Simulation summary

CoScCa₃O₆ (R-3c, no. 167), Mg_{Co}, 1/4 substitution | r2SCAN (remark: doubtful) | net spin moment of the cell 11 μB | largest spin moment on one atom 2.958 μB